OH⁻-induced splitting of Hf(OH)₃-OHf(OH)₃ (HfO₂ model cluster) at its Hf–O bond under aqueous conditions, no further explicit waters, etchant at 1 mol/L, hydrolysis by PBE0-D3(BJ)/SMD//B3LYP-D4 (remark: this method missed its lab check; the metal has fewer neighbors than in many solids, so may react far more easily than its film; the metal may hold too few waters; with so few waters the separated reactants lie too high, so the etchant seems too reactive; ωB97M-V's barriers on metals are below measured ones; forms with a further bridge, which can be much lower, were left out) → ΔG‡(25 °C, largest rise from reactants or any earlier minimum) 88.5 kJ/mol, log10 of the pseudo-first-order Eyring rate constant per bond in s⁻¹ at 25 °C and 1 mol/L etchant -2.7
silicon (100)-(2×1) with a single hydrogen on each dimer atom, etch step (*Si)2SiF2 + HF(g) + HF(g) → (*Si)SiF3 + *SiH + HF(g) (HF breaking the Si-Si back bond, with a second HF as the proton's relay; once the site has reacted with 1 HF), in-plane supercell area: 1.18 nm2 by HSE06-D3(BJ)//r²SCAN+rVV10 (remark: not checked against measurements) → combined adsorption energy of the two reactant molecules before reaction (negative = exothermic) -0.60 eV
decomposition of surface-bound SiHOH to surface-bound OH and SiH on silicon-terminated Mo₅Si₃(110) by harmonic transition-state theory on rev-vdW-DF2 (remark: this method missed its lab check on barriers) → log10 k_fwd (s⁻¹) at 200 °C 3.3, log10 k_fwd (s⁻¹) at 300 °C 4.8, log10 k_fwd (s⁻¹) at 400 °C 5.9, log10 of the reverse rate coefficient in s⁻¹ per surface site at 300 °C, for unit coverages of the reacting species 6.2
alpha-quartz SiO2 [P3221], Ge on Si's site next to P on Si's site, charge +1, atom: P with 4 O at 1.53 to 1.54 Å, part of the defect by r²SCAN → ground-state Bader charge of P 3.85 e
*CH₂CHC → *CHCHC + *H on t-MoSi₂(112) (tetragonal phase, Si-terminated) by rev-vdW-DF2 (remark: this method missed its lab check) → activation energy from the adsorbed reactant 1.52 eV
monoclinic HfO₂, interstitial iron (Feᵢ), charge +1, spin 3/2, about Ci symmetry, nucleus: Hf with 7 O at 2.04 to 2.24 Å, 3.8 Å from the atom with the most spin, mean of 2 alike by PBEsol on HSE06 geometries → spin density integrated over the atom's Voronoi cell 0.006 electrons
amorphous InGaZnO₄ with 6.9 OH groups per square nanometer, reaction O-H* + HfCl4 → O-HfCl3* + HCl (first ligand exchange), 1.16 nm² simulation cell by RPBE//r²SCAN+rVV10 (remark: not checked against measurements; one patch of a glass that a learned potential made) → reaction energy with both reactants and products at infinite separation -0.12 eV, energy change from separated reactants to products still adsorbed on the surface -0.16 eV, desorption energy E_des (gaseous product) 0.04 eV
clean 2×1 Si(001) with all top-layer sites occupied by germanium, reaction P (adatom) + Ge (top layer) → P (top layer) + Ge (adatom) (incorporation of an adatom), 2.36 nm² simulation cell by r²SCAN+rVV10 → mean bond length ⟨d(P–host)⟩ in the adatom configuration 2.32 Å, average P–host bond length for P in the top layer 2.33 Å